Computed values

formula & symmetry & theory & remark & result \\
\hline
Ga$_{6}$P$_{3}$As$_{2}$Sb & Cm & MACE-MPA-0+D3(BJ) (machine-learned potential) & - & shear modulus (Hill average) 36.23 GPa; Young's modulus (Hill average) 93.38 GPa \\
TiNbCu4Al2 & Pmm2 & PET-OMat-S (machine-learned potential) & - & shear modulus (Hill average) 53.43 GPa; Young's modulus (Hill average) 140.5 GPa \\
MgCd2Co3O6 & P3m1 & MACE-MPA-0 (machine-learned potential) & - & shear modulus (Hill average) 25.40 GPa; Young's modulus (Hill average) 71.11 GPa; elastic constant C11 161.0 GPa; elastic constant C12 102.3 GPa; elastic constant C13 90.64 GPa; elastic constant C33 176.4 GPa \\
Co$_{4}$NiRuCu$_{2}$ & P2/m & PET-OMat-S (machine-learned potential) & - & shear modulus (Hill average) 77.07 GPa; Young's modulus (Hill average) 202.0 GPa; Poisson's ratio (Hill average) 0.310; longitudinal speed of sound in a polycrystal 5.467 km/s; transverse speed of sound in a polycrystal 2.867 km/s; elastic Debye temperature 422.1 K \\
Sc$_{3}$GaAs$_{4}$ & P3m1 & MACE-MPA-0 (machine-learned potential) & doubtful & shear modulus (Hill average) 16.44 GPa; Young's modulus (Hill average) 45.11 GPa; Poisson's ratio (Hill average) 0.371 \\
Al$_{4}$Te$_{2}$SeS & P3m1 & MACE-MPA-0+D3(BJ) (machine-learned potential) & - & shear modulus (Hill average) 15.19 GPa; Young's modulus (Hill average) 38.52 GPa; elastic constant C11 67.11 GPa; elastic constant C12 24.60 GPa; elastic constant C13 12.23 GPa; elastic constant C33 34.58 GPa \\
Ti$_{2}$ZrWSi$_{4}$ & Pm & PET-OMat-S (machine-learned potential) & - & shear modulus (Hill average) 92.98 GPa; Young's modulus (Hill average) 233.7 GPa \\
Ba$_{2}$PbP$_{2}$ & Cmc2$_{1}$ & PET-OMat-S (machine-learned potential) & - & shear modulus (Hill average) 13.93 GPa; Young's modulus (Hill average) 36.31 GPa; Poisson's ratio (Hill average) 0.303; longitudinal speed of sound in a polycrystal 3.007 km/s; transverse speed of sound in a polycrystal 1.597 km/s; elastic Debye temperature 165.6 K \\